Calculated properties

Sr₄Ca₂P₃At₃ (C2/m); DFT (PBEsol); calculated bandgap 1.57 eV
La4CuIn3 (Pmm2); PET-OMat-S (machine-learned potential); lowest optical phonon frequency at Γ (imaginary shown as negative) 21.81 cm^-1
HfTiS₄ (P-3m1); rev-vdW-DF2; volume 20.2 Å3/atom
ScGaN₂ (P3m1); DD-r2SCANH; calculated bandgap 3.63 eV
HfV₃P₂ (I4mm), +1.5% biaxial strain in the (110) plane; MS-B86bl; volume 14.3 Å3/atom
CaMg₂PAs (P3m1); WC; volume 22.1 Å3/atom
Al₂Se₂Te (I4₁md), at 8 GPa; DFT (PBEsol) (remark: without LO-TO splitting); highest optical phonon frequency at Γ 465 cm^-1
CsBaAs (P4/nmm); DFT (PBEsol); average electron effective mass 0.27 m_e